Calculated properties

According to r²SCAN+rVV10 with HSE06 band edges, a delafossite PtCoO2(01-12) contact to c-BN(110) (remark: this method failed a lab check: a barrier's change between two metals on one substrate) has a Schottky barrier height for electrons of 3.35 eV and a Schottky barrier height for holes of 2.44 eV. At the r²SCAN+rVV10 with HSE06 band edges level, monolayer ZrSe3 on Mo(110) (remark: the sheet didn't stay whole; this method failed a lab check: a barrier's change between two contacts, against spectra) shows a Schottky barrier height for electrons of 0.113 eV and a Schottky barrier height for holes of 1.11 eV. At the r²SCAN+rVV10 level, monoclinic Cu2SiS3(010) deposited on antiperovskite Na3OCl(110) shows an ideal work of separation (W_sep) of 0.33 J/m^2, a minimum atom–atom distance between film and substrate of 2.73 Å and an interface dipole Δ of 1.61 eV. According to r²SCAN+rVV10, orthorhombic NiSi(001) deposited on rhombohedral BaNiF6(11-20) (remark: this method failed a lab check: work of separation) has an ideal work of separation (W_sep) of 2.30 J/m^2. According to r²SCAN+rVV10, the 2D heterostructure MoxW1−xS2 (x = 0.75)/ZrS2 has a binding energy Eb of 15.81 meV Å⁻², an interface spacing of 3.312 Å and an interface dipole Δ of -0.076 eV. According to r²SCAN with HSE06 band edges, a film of Lu3Si5 on Si(001), with interfacial P (remark: this method failed its lab check) has a Schottky barrier height for electrons of 0.02 eV and a Schottky barrier height for holes of 1.10 eV. According to r²SCAN with HSE06 band edges, a crystalline Ti3HfN4 gate on a-ZrO2, with 7 O/nm² at the interface (remark: a learned potential made the glass; doubtful) has a Schottky barrier height for holes of 2.955 eV. At the r2SCAN meta-GGA level, V3Si on GaN(000-1) shows an areal energy density of the interface of 0.78 J/m^2. According to r2SCAN meta-GGA, a crystalline HfW gate on a-HfO2, with 4.5 O/nm² at the interface (remark: a learned potential made the glass) has a Φm of the separated electrode of 4.580 eV and an unrelaxed interfacial separation energy per unit area of 3.151 J/m^2. At the r²SCAN+rVV10 level, cubic RuAl(100) deposited on half-Heusler ThNiSn(100) (remark: this method failed a lab check: work of separation) shows an ideal work of separation (W_sep) of 4.24 J/m^2. At the r2SCAN meta-GGA level, AuGa on AlN(0001) shows an areal energy density of the interface of 1.71 J/m^2. According to r²SCAN+rVV10, tetragonal Zn3P2(101) deposited on trigonal La2O3(0001) has an ideal work of separation (W_sep) of 1.28 J/m^2, a minimum atom–atom distance between film and substrate of 2.00 Å and an interface dipole Δ of 1.42 eV.